NaMnVO4 (Fdd2, orthorhombic) | r2SCAN+U | maximum local magnetic moment 4.16 μ_B | magnetic polarization J 0.00 T | energy of the lowest non-ferromagnetic order relative to the ferromagnetic state -18.6 meV per magnetic atom
Mn2RuAl2 (I4/mmm) | r²SCAN | maximum local magnetic moment 3.58 μ_B | magnetic polarization J 0.00 T | absolute spin polarisation at the Fermi level 0.0 % | energy of the lowest non-ferromagnetic order relative to the ferromagnetic state -27 meV per magnetic atom